Computed values

(2×1) Ge(100) with one hydrogen atom chemisorbed on each atom of the surface dimers, etch step (*Ge)GeH3 + *Ge-H → *Ge + *Ge + GeH4(g) (GeH4 leaving, with a neighbour's H; once the site has reacted with 2 H2), computational cell spanning 1.28 nm² in the surface plane / r2SCAN+rVV10 (remark: its k-points omit Γ, so the gap may be too wide) / pre-reaction highest occupied energy level of the slab with respect to vacuum: -4.96 eV / E_LUMO − E_vac of the slab before reaction: -3.47 eV
F-covered SiO2(0001) (α-quartz, 9.7 F/nm²), etch step (*O)SiF3 + H2O(g) → *OH + SiF3(OH)(g) (H2O breaking the last Si-O back bond; once the site has reacted with 1 HF), computational cell spanning 1.44 nm² in the surface plane / r2SCAN+rVV10 (remark: one edge is a state of the slab's back) / pre-reaction highest occupied energy level of the slab with respect to vacuum: -9.24 eV / E_LUMO − E_vac of the slab before reaction: -2.67 eV / highest occupied eigenvalue of the reacted slab, referenced to the vacuum level, with no gas-phase products present: -8.91 eV